We ran harmonic transition-state theory on rev-vdW-DF2 on the reaction C2H4* → 2 CH2* on Al-terminated Ni2Al3(10-11) (remark: this method missed its lab check on barriers) and found that its log10 of the forward rate constant in s⁻¹ (200 °C) is -4.2, its log10 of the forward rate constant in s⁻¹ (300 °C) is -1.2, its log10 of the forward rate constant in s⁻¹ (400 °C) is 1.0, its log10 of the backward rate constant in s⁻¹ (300 °C, per site at unit coverages) is -3.8 and its log10 of the reaction probability per collision from the gas (300 °C) is -3.5. We ran harmonic transition-state theory on r2SCAN+rVV10//rev-vdW-DF2 on the formation of N(CH3)2* and NH2* from (CH3)2NNH2* on iridium (111) precovered with CH2CHCH2 at an areal density of 2.9 × 10¹⁴ cm⁻² (1.03 nm² cell) (remark: the same calculation in rev-vdW-DF2 missed its lab check on clean surfaces' barriers; the layer rearranges into a higher form than its reference, and a lower one may exist; may be too fast, as any rise to the separated fragments isn't counted) and found that its log10 of the forward rate constant in s⁻¹ (200 °C) is 10.5, its log10 of the forward rate constant in s⁻¹ (300 °C) is 10.9 and its log10 of the forward rate constant in s⁻¹ (400 °C) is 11.2. We ran harmonic transition-state theory on RPBE//rev-vdW-DF2 on the reaction SiFI3* → SiI3* + F* on Si/Ti-terminated C54-TiSi2(131) (axes a < b < c) (remark: an adsorbate has partly split; close to its periodic image, so may depend on the cell's size; the path may rise further; it probably has a faster way to split; only an estimate, as no saddle converged) and found that its log10 of the forward rate constant in s⁻¹ (200 °C) is 5.0, its log10 of the forward rate constant in s⁻¹ (300 °C) is 6.3 and its log10 of the forward rate constant in s⁻¹ (400 °C) is 7.1. We ran harmonic transition-state theory on optB88-vdW//rev-vdW-DF2 on the reaction CH3CH(CH3)NCHCHNC(CH2)CH3* → CH3C(CH2)NCHCHNC(CH3)CH3* + H* on Al-terminated NiAl(100) (remark: the same calculation in rev-vdW-DF2 missed its lab check on barriers) and found that its log10 of the forward rate constant in s⁻¹ (200 °C) is 8.2, its log10 of the forward rate constant in s⁻¹ (300 °C) is 9.0, its log10 of the forward rate constant in s⁻¹ (400 °C) is 9.6, its log10 of the backward rate constant in s⁻¹ (300 °C, per site at unit coverages) is 5.1 and its log10 of the reaction probability per collision from the gas (300 °C) is 0.0. When Al(CH3)2BrCl* → Al(CH3)2Cl* + Br* on the Al-terminated D0₂₃ ZrAl3(110) surface is calculated with harmonic transition-state theory on optB88-vdW//rev-vdW-DF2 (remark: the same calculation in rev-vdW-DF2 missed its lab check on barriers; DFT didn't follow the whole path), the log10 of the forward rate constant in s⁻¹ (200 °C) is 7.6, the log10 of the forward rate constant in s⁻¹ (300 °C) is 8.5, the log10 of the forward rate constant in s⁻¹ (400 °C) is 9.1 and the log10 of the backward rate constant in s⁻¹ (300 °C, per site at unit coverages) is 6.0. When the elementary step CH3CH(CH3)OH* → CH3CH(CH2)OH* + H* on Rh(111) precovered with 1.9 cyclopentadienyl groups per nm² (1.57 nm² cell) is calculated with harmonic transition-state theory on RPBE//rev-vdW-DF2 (remark: may be too fast, as any rise to the separated fragments isn't counted; the reactant is unbound in this method, so this means little), the log10 of the forward rate constant in s⁻¹ (200 °C) is 1.1, the log10 of the forward rate constant in s⁻¹ (300 °C) is 3.1 and the log10 of the forward rate constant in s⁻¹ (400 °C) is 4.5. When the reaction HfCp2NCl* → HfCp2N* + Cl* on Hf/N-terminated HfN(100) is calculated with harmonic transition-state theory on RPBE//rev-vdW-DF2, the log10 of the forward rate constant in s⁻¹ (200 °C) is 0.1, the log10 of the forward rate constant in s⁻¹ (300 °C) is 2.3 and the log10 of the forward rate constant in s⁻¹ (400 °C) is 3.9. We ran harmonic transition-state theory on optB88-vdW//rev-vdW-DF2 on the reaction SiCl2CH3* → SiClCH3* + Cl* on Sc/Si-terminated ScSi(010) (axes c < a < b) (remark: the same calculation in rev-vdW-DF2 missed its lab check on barriers; no saddle was found on the path; a reactant or product has no intact minimum; further bonds break past the saddle) and found that its log10 of the forward rate constant in s⁻¹ (200 °C) is 12.9, its log10 of the forward rate constant in s⁻¹ (300 °C) is 13.0 and its log10 of the forward rate constant in s⁻¹ (400 °C) is 13.1. When the surface reaction CH3OH_ads → CH2OH_ads + H_ads on Ru(10-15) with 8.9 × 10¹⁴ cm⁻² of preadsorbed O (1.35 nm² cell) is calculated with harmonic transition-state theory on optB88-vdW//rev-vdW-DF2 (remark: the same calculation in rev-vdW-DF2 missed its lab check on clean surfaces' barriers; the layer rearranges into a higher form than its reference, and a lower one may exist; the search may have missed a lower arrangement of the layer), the log10 of the forward rate constant in s⁻¹ (200 °C) is 2.8, the log10 of the forward rate constant in s⁻¹ (300 °C) is 4.3, the log10 of the forward rate constant in s⁻¹ (400 °C) is 5.4 and the log10 of the backward rate constant in s⁻¹ (300 °C, per site at unit coverages) is 9.8. We ran harmonic transition-state theory on RPBE//rev-vdW-DF2 on Al–F bond cleavage in adsorbed Al(N(CH3)2)F to give adsorbed Al(N(CH3)2) and F on Al/Ru-terminated RuAl(110) and found that its log10 of the forward rate constant in s⁻¹ (200 °C) is 6.6, its log10 of the forward rate constant in s⁻¹ (300 °C) is 7.9, its log10 of the forward rate constant in s⁻¹ (400 °C) is 8.8 and its log10 of the backward rate constant in s⁻¹ (300 °C, per site at unit coverages) is 12.8. When Cl loss from adsorbed Si2Cl6 to give SiCl2SiCl3* and Cl* on Co/Si-terminated CoSi(100) with 20.5 atoms/nm² of predeposited Co (1.17 nm² cell) is calculated with harmonic transition-state theory on rev-vdW-DF2 (remark: this method missed its lab check on clean surfaces' barriers; it may split as it lands; may be too fast, as any rise to the separated fragments isn't counted; further bonds break past the saddle), the log10 of the forward rate constant in s⁻¹ (200 °C) is 11.2, the log10 of the forward rate constant in s⁻¹ (300 °C) is 11.4 and the log10 of the forward rate constant in s⁻¹ (400 °C) is 11.6. When the reaction Pt(CH3)3(Cp)* → Pt(CH2)(CH3)2(Cp)* + H* on Pt(111) is calculated with harmonic transition-state theory on optB88-vdW//rev-vdW-DF2 (remark: the same calculation in rev-vdW-DF2 missed its lab check on barriers), the log10 of the forward rate constant in s⁻¹ (200 °C) is 5.0, the log10 of the forward rate constant in s⁻¹ (300 °C) is 6.3, the log10 of the forward rate constant in s⁻¹ (400 °C) is 7.3 and the log10 of the reaction probability per collision from the gas (300 °C) is -0.9. We ran harmonic transition-state theory on rev-vdW-DF2 on SiH2I2* → SiHI2* + H* on the Ni-terminated δ-Ni2Si(100) surface (b < a < c setting) with 5.7 I/nm² preadsorbed (1.05 nm² cell) (remark: this method missed its lab check on clean surfaces' barriers; an adsorbed state may be short-lived) and found that its log10 of the forward rate constant in s⁻¹ (200 °C) is 11.1, its log10 of the forward rate constant in s⁻¹ (300 °C) is 11.4 and its log10 of the forward rate constant in s⁻¹ (400 °C) is 11.7. We ran harmonic transition-state theory on RPBE//rev-vdW-DF2 on N(CH3)2* → CH3NCH2* + H* on the Si-terminated Mo5Si3(110) surface and found that its log10 of the forward rate constant in s⁻¹ (200 °C) is -0.4, its log10 of the forward rate constant in s⁻¹ (300 °C) is 2.0, its log10 of the forward rate constant in s⁻¹ (400 °C) is 3.7 and its log10 of the backward rate constant in s⁻¹ (300 °C, per site at unit coverages) is 0.7. When the reaction SiH3N(CH3)2* → N(CH3)2* + SiH3* on Ru/Si-terminated CsCl-type RuSi(110) precovered with 3.1 PF3 per nm² (0.97 nm² cell) is calculated with harmonic transition-state theory on RPBE//rev-vdW-DF2 (remark: the surface itself rearranges; no saddle was found on the path; may be too fast, as any rise to the separated fragments isn't counted), the log10 of the forward rate constant in s⁻¹ (200 °C) is -2.2, the log10 of the forward rate constant in s⁻¹ (300 °C) is 0.4, the log10 of the forward rate constant in s⁻¹ (400 °C) is 2.3 and the log10 of the reaction probability per collision from the gas (300 °C, if the layer doesn't block it) is -16.8. We ran harmonic transition-state theory on RPBE//rev-vdW-DF2 on the reaction Al(CH3CH(CH2)CH3)2* + CuI* → Al(CH3CH(CH2)CH3)2I* + Cu* on Al/Cu-terminated θ-CuAl2(101) (remark: only an estimate, as no saddle converged) and found that its log10 of the forward rate constant in s⁻¹ (200 °C, per site at unit coverages) is 7.2, its log10 of the forward rate constant in s⁻¹ (300 °C, per site at unit coverages) is 7.9, its log10 of the forward rate constant in s⁻¹ (400 °C, per site at unit coverages) is 8.4 and its log10 of the backward rate constant in s⁻¹ (300 °C, per site at unit coverages) is 9.3.